{"formula": "amorphous In-Zn-O with In:Zn = 1:1", "case": "O atom (bonded to 2 In and 1 Zn; 3.76 Å from the defect) at an O vacancy (charge +2; the missing O was bonded to 2 In and 2 Zn; nearest metals In at 2.1 Å, In at 2.2 Å, Zn at 2.4 Å, Zn at 2.7 Å and Zn at 3.3 Å)", "xc": "HSE06 on r²SCAN geometries", "remark": "such values missed their lab check; a learned potential made the glass", "nuclear quadrupole coupling constant C_Q of ¹⁷O [MHz]": 5.43}
{"formula": "amorphous In-Zn-O with In:Zn = 1:2", "case": "O atom (bonded to 1 In and 3 Zn; 3.73 Å from the defect) at an O vacancy (charge 0; the missing O was bonded to 2 In and 1 Zn; nearest metals In at 1.6 Å, Zn at 1.6 Å, In at 2.1 Å, Zn at 2.9 Å and Zn at 3.2 Å)", "xc": "LAK on r²SCAN geometries", "remark": "such values missed their lab check; a learned potential made the glass", "nuclear quadrupole coupling constant C_Q of ¹⁷O [MHz]": 2.64}
{"formula": "amorphous In-Zn-O with In:Zn = 1:5", "case": "O atom (bonded to 4 Zn; 2.98 Å from the defect) at interstitial H (charge +1; as a hydroxyl; nearest metals Zn at 2.3 Å, Zn at 2.4 Å, Zn at 2.5 Å, Zn at 2.6 Å and Zn at 3.1 Å)", "xc": "LAK on r²SCAN geometries", "remark": "such values missed their lab check; a learned potential made the glass", "nuclear quadrupole coupling constant C_Q of ¹⁷O [MHz]": 2.48}
{"formula": "a-In–Ga–Zn–O with cation ratio In:Ga:Zn = 1:3:2", "case": "O atom (bonded to 1 In, 2 Ga and 1 Zn; 3.54 Å from the defect) at interstitial H (charge +1; as a hydroxyl; nearest metals Ga at 2.4 Å, Ga at 2.5 Å, Ga at 2.5 Å, Zn at 2.6 Å and In at 3.1 Å)", "xc": "HSE06 on r²SCAN geometries", "remark": "such values missed their lab check; a learned potential made the glass", "nuclear quadrupole coupling constant C_Q of ¹⁷O [MHz]": 1.82}